Simulation summary

| crystal | case | functional | rise of the departing fragment at 16.19 fs [Å] | rise of the departing fragment at 31.59 fs [Å] | rise of the departing fragment at 50.38 fs [Å] | rise of the departing fragment at 70.54 fs [Å] | rise of the departing fragment at 96.57 fs [Å] | rise of the departing fragment at 129.9 fs [Å] |
|---|---|---|---|---|---|---|---|---|
| (110)-oriented tungsten with 10.6 × 10¹⁴ hydrogen atoms/cm² added to its bare surface | recoil ejection of WH from the surface, WH with its shared ligands kicked outward normal to the surface, its W bonded to 10 surface W and 2 surface H atoms, its H atoms making 2 bonds to surface W, W 1.06 Å under the uppermost atom, 0.85 nm², 0 K, one run at 11.46 eV recoil, fragment being the kicked atoms carrying any ligands that held on, minus any that split away | r²SCAN molecular dynamics | 0.55 | 1.02 | 1.53 | 2.01 | 2.51 | 3.02 |